compound  space group  functional  remark  result
V$_4$IBr$_7$  P3m1, no. 156  BEEF-vdW  not the ground state  cell volume per atom 29 Å³/atom
NiC$_2$N$_2$S$_2$  P-1, no. 2  rVV10  -  crystallographic density D$_x$ 2.593 g cm⁻³; mean NN distance 1.423 Å; lattice parameter a 3.669 Å; cell parameter along the b axis 5.543 Å; cell parameter along the c axis 6.077 Å; ⟨d$_{NN}$⟩ (Ni site, 2-fold coordination) 1.948 Å
InGeTe$_3$  R-3, no. 148  HSE06+D3(BJ)  -  directional harmonic mean hole mass ⟨1/m$_h$*⟩⁻¹ 0.407 m₀; VRH shear modulus G 19.66 GPa; Hill-averaged Young's modulus 49.50 GPa; C11 85.36 GPa; C12 27.69 GPa; C13 15.04 GPa
GeSi$_7$  P3m1, no. 156  DFT-PBEsol  -  cell volume per atom 20 Å³/atom